compound, space group, case, functional, remark, result
OH-terminated α-cristobalite SiO2(101) with 4.9 single Si-OH groups per nm², -, "band of the bend of OH bonded to Si (one mode per cell) at the reacting site after the step La-O-H* + Hf(NMe2)4 → La-O-Hf(NMe2)3* + HNMe2 (earlier: LaCp3 binds at O-H and loses Cp as CpH, then H2O replaces the grafted group's Cp with OH, releasing CpH (twice)), 1.6 nm² cell", rev-vdW-DF2, "such values missed their lab check in r2SCAN+rVV10; other bonds also changed, which the equation doesn't show; the product may have lower forms", harmonic frequency 978 cm-1
polar o-phase (Pca21) Hf0.5Zr0.5O2 (100) film with 6 layers of metal ions and vacuum on both sides, -, "polar axis c, Hf and Zr in alternate planes, with 1 × (O replaced by 2 Cl) on each face per 26 Å² cell", r²SCAN+rVV10, not checked against measurements, mean cation–O bond length for 4-coordinate O on the positively polarized surface 2.19 angstrom; mean QTAIM charge of O with 4 nearest-neighbour cations at the polarisation's positive face -1.34 e
NaCl-type GaN with 6.25% Mg and 2.08% Mo substitution on the cation sublattice, -, "stress-free, one quasi-random Ga44Mg3MoN48 cell", r2SCAN, the same calculation in r2SCAN+rVV10 missed its lab check, energy relative to the wurtzite-type (B4) structure 815.0 meV per formula unit
(0001) surface of β-Si3N4 terminated by OH (6.0 nm⁻²) and NH (6.0 nm⁻²), -, "etch step (*N)2(*NH)Si(OH) + HF(g) + H2O(g) → (*N)(*NH)SiF(OH) + *NH + H2O(g) (HF breaking the Si-N back bond (to *N), with H2O as the proton's relay), 1.50 nm² cell", r²SCAN+rVV10, "this method missed its lab check on barriers; a higher saddle may lie on the way; the saddle covers only a later part of the step; the saddle covers only part of the step; the surface is metastable, as it has a lower form", "backward activation energy Ea,b (adsorbed products as reference) 0.69 eV"
adsorbed HI on Rh(111) with preadsorbed Cl at 7.0 atoms/nm², -, 1.01 nm² cell, rev-vdW-DF2, an adsorbed state may be short-lived, net Bader charge of the adsorbate 0.26 e; adsorption-induced work function change -0.22 eV; harmonic ν_max of the adsorbate 1799 cm-1
amorphous oxide with a metal composition of In:Ga:Zn = 1:1:2, -, "O atom (bonded to 2 In and 2 Zn; 3.68 Å from the defect) at an O vacancy holding two H (charge +2; as one H on metal and a hydroxyl; the missing O was bonded to 1 Ga and 2 Zn; nearest metals Ga at 1.9 Å, Zn at 2.0 Å, Zn at 2.5 Å, Ga at 3.3 Å and Zn at 3.4 Å)", HSE06 on r²SCAN geometries, such values missed their lab check; a learned potential made the glass, ¹⁷O QCC (C_Q) 3.57 MHz
α-Al2O3, R-3c, "W on Al's site, neutral, 3 unpaired electrons", PBEsol (partly with r²SCAN force constants) + T-matrix, not checked against measurements; leaves out scattering by the defect's spin or reorientation, "lowest resonant phonon-scattering frequency, sharp or broad, from the scattering phase shifts 3.8 THz"
gaseous Hf(OMe)4(OMe2), -, name: (dimethyl ether)tetramethoxohafnium, G0W0@ωB97X-D3(BJ)//ωB97X-D3(BJ), not checked against measurements, "electron binding energy of occupied level 1, numbered downward from the highest with degenerate levels taken together 9.6 eV; electron binding energy of occupied level 2, numbered downward from the highest with degenerate levels taken together 10.3 eV; electron binding energy of occupied level 3, numbered downward from the highest with degenerate levels taken together 10.6 eV; electron binding energy of occupied level 4, numbered downward from the highest with degenerate levels taken together 11.3 eV; electron binding energy of occupied level 5, numbered downward from the highest with degenerate levels taken together 13.1 eV; electron binding energy of occupied level 6, numbered downward from the highest with degenerate levels taken together 13.9 eV"
zinc-blende InP, F-43m, "Rh on In's site, net spin 1 μB at charge +1 and 2 μB at charge 0", HISS, the spin is unsure; this method missed its lab check, (1+/0) donor level above the valence band 0.49 eV; (1+/0) donor level below the conduction band 1.24 eV
H-capped Si(111) (every first-layer Si bearing a single H), -, "ordered monolayer of the alkene C8H7F9 (Si-H* + R-CH=CH2 → Si-CH2CH2R*, R = 1H,1H,2H,2H-perfluorohexyl)", r²SCAN+rVV10 on rev-vdW-DF2 geometries, "not checked against measurements; a small difference, which magnifies errors", differential reaction energy per molecule from 2.23 to 2.61 molecules/nm² (negative = favorable) -1.9 eV; differential reaction energy per molecule from 2.61 to 3.13 molecules/nm² (negative = favorable) -2.1 eV
Si2Cl6 adsorbed on Si-terminated PtSi(011) (axes b < a < c) precovered with 3.8 CH3 per nm², -, 1.58 nm² cell, optB88-vdW//rev-vdW-DF2, the same calculation in rev-vdW-DF2 missed its lab check on clean surfaces, "surface binding energy of the adsorbate, Eb (negative if bound) -0.79 eV; shift in adsorption energy vs. the clean surface (positive if weaker) -0.12 eV"
wurtzite GaN, P6_3mc, "magnesium–fluorine complex (Mg_Ga–F_i), charge 0, Cs symmetry", PBEsol at r²SCAN's lattice, -, bond length r(F–N) in the defect centre 1.504 angstrom; bond length r(Mg–F) in the defect centre 1.874 angstrom
ZrSiO4, I41/amd, Sb on Si's site, DD-RSH-CAM, this method missed its lab check, (1+/1-) transition level above the valence band 5.01 eV; (1+/1-) transition level below the conduction band 2.99 eV
sulfur substituted on an Si site at the coincidence interface of tetragonal MoSi2(110) with TiN(001), -, "one solute atom per 1.06 nm², matched at 6:12 surface cells, rotated by 1.7°, TiN strained by 2.7% and -3.8%", RPBE, "the same calculation in r2SCAN missed its lab check; an idealized interface, with no sites tried inside the TiN", "Rice-Wang embrittlement energy per solute atom, signed negative for embrittlers and positive for cohesion enhancers, solute ending up on the TiN fracture surface -0.03 eV"
tellurobismuthite (Bi2Te3), -, "boron substitutional on tellurium (BTe), on the 6c site with 3 Bi + 2 Te neighbours at a mean 3.36 Å, in the growth that favours it most, with chemical potentials relative to the elements of 0 eV for B and -0.45 eV for Te", r²SCAN+rVV10 with HSE06 band edges, not checked against measurements, E_form at the VBM (q = +4) 2.12 eV
InGaZnO4 quenched into the amorphous state at 270 K ps⁻¹, -, nearest metal to an H on metal at an O vacancy holding one H (charge -1; with two electrons trapped on metals), HSE06 on r²SCAN geometries, such values missed their lab check; a learned potential made the glass; most sites may ionize in a larger cell; some sites aren't minima in HSE06; some sites include a lasting rearrangement of the glass; most sites are probably less stable than at charge +1, "⁷¹Ga nuclear quadrupole coupling constant C_Q (mean absolute value, 14 sites with Ga in that position) 22.3 MHz; minimum magnitude of C_Q(⁷¹Ga) over 14 such Ga sites 7.9 MHz; maximum absolute ⁷¹Ga quadrupolar coupling constant C_Q among 14 sites where that atom is Ga 39.9 MHz; SD (1σ) of absolute ⁷¹Ga C_Q values (14 Ga sites) 7.8 MHz; average absolute C_Q of ⁷¹Ga, 4 sites with 4 O and 1 H neighbours 18.8 MHz"
bilayer of H-MoSeTe (Se-Mo-Te from the bottom) in AbA AcA stacking, -, "sites lettered from the bottom, anions in capitals", HSE06-D3(BJ) on r²SCAN+rVV10 geometries, not checked against measurements, potential step (top vacuum minus bottom vacuum) 1547.6 mV
hydroxyl-terminated wurtzite ZnO(0001) with bridging OH at a surface density of 5.6 nm⁻², -, "Zn atom (in C2H5Zn; bonded to C, and to 2 O of the surface) of reacted ZnEt2 (split into C2H5Zn (on O) and C2H5 (on Zn)), coverage 0.92 per nm²", PBEsol ΔSCF on r²SCAN+rVV10 geometries, "its lab check passed, but had no case like this; the slab has an unscreened polarization field; the slab's own field lowers the top's lines by roughly 0.2 eV against the substrate's; other products may be lower", Zn 2p3/2 core-level shift with respect to the substrate line 0.72 eV
the reactant complex of the gas-phase ligand exchange Rh(EtCp)(cod) + AlCl3 → Rh(cod)Cl + Al(EtCp)Cl2, -, "singlet; cod: 1,5-cyclooctadiene", r²SCAN-D4//ωB97X-D3(BJ), not checked against measurements, ΔH_298 with respect to the isolated reactants -93.1 kJ/mol
non-crystalline In-Ga oxide of metal composition In:Ga = 1:2, -, "O atom (bonded to 1 In and 2 Ga; 3.72 Å from the defect) at interstitial H (charge -1; as H on metal; nearest metals Ga at 1.6 Å, Ga at 1.8 Å, Ga at 2.9 Å, Ga at 3.1 Å and In at 3.2 Å)", r2SCAN, "not checked against measurements; a learned potential made the glass; usually not the lowest form at this charge; includes a lasting rearrangement of the glass; without the cell's charged background, about 0.2 eV higher per unit of positive charge; with the core hole its sign may differ", "ΔEB(O 1s, initial state) with respect to the pristine-film O average 0.14 eV; O 1s BE shift (initial state only, same atom, defective minus pristine) -0.03 eV"
tetragonal SrTiO3, I4/mcm, "Ru on Ti's site, charge +1, spin 3/2, about C1 symmetry", DD-PBE0 on HSE06 geometries, some of the distortion may be the host's own, summed spin population Σρ(O) 1.00 electrons; summed spin population Σρ(Ru) 1.96 electrons; summed spin population Σρ(Sr) 0.02 electrons; summed spin population Σρ(Ti) 0.03 electrons
"1L AlInS3 (α-In2Se3 prototype, bottom→top S-Al-S-In-S)", -, "relaxed from a polar start, fourfold metal below and sixfold above", r²SCAN+rVV10, not checked against measurements; another form is lower than the polar one, minimum Al–S distance for 4-fold coordinated Al 2.16 angstrom; maximum Al-S distance for Al with 4 neighbors 2.35 angstrom; minimum In–S distance for 6-fold coordinated In 2.50 angstrom; maximum In-S distance for In with 6 neighbors 2.74 angstrom
clean Ir(111) surface, -, "N atom (in C8H20N2Si; bonded to 2 C and Si, and to Ir of the surface) of reacted SiH2(NEt2)2 (split into C8H20N2Si (on Ir) and 2 × H (on Ir)), coverage 0.63 per nm²", r²SCAN+rVV10, other products may be lower, minimum N–C bond length 1.49 angstrom; longest N-C bond distance 1.50 angstrom; r(N-Si) 1.82 angstrom; N–Ir bond length to the surface 2.27 angstrom; vertical offset Δz from the highest non-H atom of the pre-adsorption surface 2.4 angstrom
"fluorinated monoclinic HfO2(-111), with 18.3 F per nm²", -, "one impact of a neutral 25 eV Cl atom, incident along the normal, on a line that passes 1.14 Å from F 1.0 Å above the top and 1.30 Å from Hf 0.5 Å below the top, slab at 0 K, depths below the host's highest atom, negative above it", r²SCAN molecular dynamics, "one trajectory, not a mean", distance between the projectile and the closest atom at time 0.8 fs 3.24 angstrom; distance between the projectile and the closest atom at time 6.2 fs 2.66 angstrom; distance between the projectile and the closest atom at time 11.6 fs 2.11 angstrom; distance between the projectile and the closest atom at time 17.1 fs 1.67 angstrom; distance between the projectile and the closest atom at time 23.3 fs 1.63 angstrom; distance between the projectile and the closest atom at time 30.4 fs 1.98 angstrom